Simulation summary

transition-state theory on HSE06-D3(BJ)//r²SCAN+rVV10 run on otherwise H-covered Si(001) with a (2×1) reconstruction, reaction Si3H8(g) → SiH(SiH3)2* + H* (dissociative adsorption) at the two atoms of one dimer (bare Ge and bare Ge), 2.36 nm² cell (remark: r2SCAN+rVV10 missed its lab check on barriers) finished: common logarithm of the barrier-crossing frequency per free site, in s⁻¹, from the gas at 1 Torr and 400 °C = 2.2, common logarithm of the barrier-crossing frequency per free site, in s⁻¹, from the gas at 1 Torr and 600 °C = 1.9, common logarithm of the barrier-crossing frequency per free site, in s⁻¹, from the gas at 1 Torr and 800 °C = 1.7, common logarithm of the barrier-crossing frequency per free site, in s⁻¹, from the gas at 1 Torr and 1000 °C = 1.7, log10 of the surface reaction rate constant in s⁻¹, starting from the adsorbed state, at 400 °C = 8.6, log10 of the surface reaction rate constant in s⁻¹, starting from the adsorbed state, at 600 °C = 9.4
HSE06 on r²SCAN geometries run on amorphous InGaZnO4 of low density (5.53 g/cm³), Ga atom (bonded to 5 O; 3.40 Å from the defect) at interstitial H (charge -1; as a hydroxyl; nearest metals Ga at 2.4 Å, Zn at 2.5 Å, Zn at 2.5 Å, Zn at 2.9 Å and Ga at 3.1 Å) (remark: such values missed their lab check; a learned potential made the glass; it may ionize in a larger cell; metals trap two of the electrons, and in HSE06 such forms are almost never as stable as charge +1; includes a lasting rearrangement of the glass; the sign means little, as η is near 1) finished: nuclear quadrupole coupling constant C_Q of ⁷¹Ga = -14.7 MHz
rev-vdW-DF2//r²SCAN+rVV10 run on hydroxylated (101) surface of α-cristobalite SiO₂, 4.9 OH nm⁻², all single silanols, reaction O-AlMe(OiPr)* + H → O-Al(OiPr)(CH2)* + H2 (hydrogen abstraction by a radical; following O-H* + AlMe2(OiPr) → O-AlMe(OiPr)* + CH4; the grafted Al is bonded to one O and one OH of the surface), 1.63 nm² cell (remark: not checked against measurements) finished: energy barrier measured from the adsorbed state = 0.11 eV, transition-state energy relative to the separated reactants = 0.02 eV, reverse barrier from the adsorbed products = 0.31 eV, overall activation energy, largest rise from any state to a later one, with desorption included = 0.11 eV
scalar-relativistic r²SCAN run on an isolated pair of neutral Nb and Hf atoms, lowest electronic state found, relative to the separate atoms (remark: not checked against measurements) finished: pair interaction energy at an interatomic distance of 0.35 Å = 9915.9 eV, pair interaction energy at an interatomic distance of 0.4 Å = 6794.7 eV, pair interaction energy at an interatomic distance of 0.45 Å = 4770.5 eV, pair interaction energy at an interatomic distance of 0.5 Å = 3366.0 eV, pair interaction energy at an interatomic distance of 0.6 Å = 1756.0 eV, pair interaction energy at an interatomic distance of 0.7 Å = 993.0 eV
r²SCAN run on P substituting for Al at the Σ3 (112)[1-10] symmetric tilt grain boundary in L12 Al3Sc, 0.61 solute atoms per nm² finished: closest P-Sc approach = 2.62 angstrom, closest P-Al approach = 2.72 angstrom, q_Bader(P solute) = -1.96 e, normal expansion relative to the clean grain boundary = -0.02 angstrom
RPBE ΔSCF on r²SCAN+rVV10 geometries run on uncovered (0001) face of ruthenium, surface Ru atom (bonded to 2 H and 9 Ru; level with the adsorbate-free surface's top heavy atom) beside reacted SiH3(NEt2) (split into C4H10NSi (on Ru) and 3 × H (on Ru)), coverage 0.99 per nm² (remark: its lab check passed, but had no case like this; other products may be lower) finished: Ru 3d5/2 core-level binding energy relative to E_F (calibrated against one experimental peak) = 279.72 eV, Ru 3d5/2 relative binding energy (substrate line set to zero) = -0.28 eV
rev-vdW-DF2 run on CH₃CHCH(a) → CH₃CHC(a) + H(a) on the Al-terminated (001) face of θ-CuAl₂ (remark: this method missed its lab check) finished: E_TS − E_IS, with the adsorbed reactant as initial state = 1.16 eV
ωB97M-V/C-PCM//B3LYP-D4 with no outer waters run on the aqueous equilibrium [Ir(H2O)6]³⁺ + NH2OH ⇌ [Ir(NH2OH)(H2O)5]³⁺ + H2O, ligand, in any protonation state: hydroxylamine (remark: the same calculation in ωB97M-V/SMD missed its lab check) finished: common logarithm of the equilibrium binding constant at 25 °C = 13.7
r²SCAN ΔSCF on r²SCAN+rVV10 geometries run on bare, unpassivated (110) InP, Cl atom (bonded to P of the surface) of reacted Cl2 (split into Cl (on In) and Cl (on P)), coverage 0.68 per nm² (remark: not checked against measurements; other products may be lower) finished: Cl 2p3/2 binding energy shift relative to Cl bonded to Cl in gas-phase Cl₂ = -3.60 eV, Cl 2p3/2 core-level shift in the initial-state approximation (referenced to Cl bonded to Cl in gas-phase Cl₂) = -0.85 eV, Cl 2p3/2 final-state shift with respect to Cl bound to Cl in gas-phase Cl₂ = -2.75 eV
r²SCAN with HSE06 band edges run on alpha-Si₃N₄, substitutional As on the Si site, on the 6c site with 4 N neighbours at a mean 1.74 Å (remark: such peaks were too low in GaN; this method missed its lab check on levels) finished: emission peak energy for radiative electron capture in charge state 0 = 1.11 eV
B3LYP-D4/C-PCM with 12 explicit outer waters run on [Pd(C₆H₅N₃)(H₂O)₃]²⁺ in aqueous solution, square planar, singlet, ligand bound by 1 ring N, protonated at ring N; ligand, in any protonation state: benzotriazole finished: mean length of the bonds between Pd and the ligand's endocyclic N = 1.985 angstrom, ⟨r(Pd–OH2)⟩ = 2.050 angstrom, H-bond count with outer waters (solute as donor) = 7, n_HB accepted from outer-shell waters = 1
PBE0-D3(BJ)/SMD//B3LYP-D4 with no outer waters run on ligand substitution reaction of [Ni(H₂O)₆]²⁺ with C₆H₆NO₆³⁻ that produces [Ni(C₆H₆NO₆)(H₂O)₂]⁻ and 4 H₂O in aqueous medium, ligand, in any protonation state: nitrilotriacetate (remark: the same calculation in ωB97M-V/SMD missed its lab check; the method's mean absolute error on like measurements is 8.8 log units) finished: common logarithm of the equilibrium binding constant at 25 °C = 32.6
r²SCAN run on TaN [P-6m2, no. 187], freestanding nanowire (growth direction [2-1-10], diameter 0.75 nm), 12 atoms per repeat, as Ta6N6 (remark: magnetic here, unlike the bulk, perhaps spuriously; functionals differ widely on its moments) finished: g(E_F), electronic density of states per atom at the Fermi level = 0.323 states/(eV atom)
r²SCAN-D4//ωB97X-D3(BJ) run on the gas-phase dissociation CH2I → CHI + H (remark: not checked against measurements; a ground state's spin is unsure) finished: D_0 = 4.62 eV
r²SCAN on r²SCAN+rVV10 geometries run on La in place of Al at the 180° domain wall on (10-10) in wurtzite AlN, the zigzag inversion boundary IDB*, charge 0, one defect per 93 Å² of wall (remark: not checked against measurements; a deeper place may be missing) finished: defect–domain-wall binding energy (positive = attractive) = 0.055 eV
PBE0-D3(BJ) on r²SCAN+rVV10 geometries run on a-SiCN:H with 39 at.% H (modeled as Si₃₆N₂₂C₂₈H₅₄), reaction Si-H + HBr → Si-Br + H2 of one molecule with one Si-H bond, at one 1.5 Å bond picked for a low transition state, with the attacked Si bonded to 1 H, 1 N and 2 C, and the leaving H to 1 Si (remark: the same calculation in r2SCAN+rVV10 missed its lab check on reaction energies; the glass is a bond-switching model) finished: net reaction energy (zero at infinitely separated molecule and glass, byproduct evolved as free gas, exothermic negative) = -1.12 eV